Mo2S3Se (P21/m), sheet, 1 layer
functional: DFT (LDA)
remark: doubtful
electron affinity: 4.62 eV

rock-salt YAs (Fm-3m), (001) surface, 23.0 Å film
functional: SevenNet-l3i5 (machine-learned potential)
surface energy: 0.63 J/m2

Tc₂NbTa(1 1 0) (Fm-3m), t_film = 9.0 Å
functional: LDA (VWN)
remark: doubtful: it includes the strain energy of another functional's geometry
surface energy: 3.22 J/m2

Ti2MoCN2 (P-6m2), P substituting for N, 1 in 8
functional: DFT (PBE)
remark: doubtful: it includes the strain energy of another functional's geometry
substitution energy: 2.10 eV

Al₄CoRh₂Ru(1 1 0) (P4mm), t_film = 4.2 Å
functional: DFT (PBEsol)
density of states within about 0.2 eV of the Fermi level: 1.037 states/eV per atom

WZ InP(11-20), t_film = 6.3 Å
functional: DFT (r2SCAN)
surface energy: 0.70 J/m2
experiment: InP (F-43m): surface energy = 0.86 J/m² ((110) face, fracture surface energy)

cubic BiLi₃ (Fm-3m), Ca at the Li position (Ca_Li) (next to 4 Bi and 4 Li), sublattice concentration 1/24
functional: SevenNet-0 (machine-learned potential)
substitution energy: 0.12 eV

SnTiZr₂N₄Cl₄ (Fmm2), isolated sheet, 3-layer stack
functional: hybrid DFT (HSE06)
remark: doubtful
electron affinity: 4.89 eV

Zn₂CrTe₃ (Imm2)
functional: DFT (PBE)
volume: 29.9 Å³/atom

rutile-type IrO₂(1 0 0), t_film = 13.5 Å
functional: DFT (PBE)
remark: doubtful: it includes the strain energy of another functional's geometry
surface energy: 1.90 J/m2

PtSnS₂Se₂ (Pm), isolated sheet, 2-layer stack
functional: rev-vdW-DF2
remark: doubtful
electron affinity: 5.36 eV

Al₂GaNi₂ (P3m1)
functional: DFT (PBE)
density of states within about 0.2 eV of the Fermi level: 0.265 states/eV per atom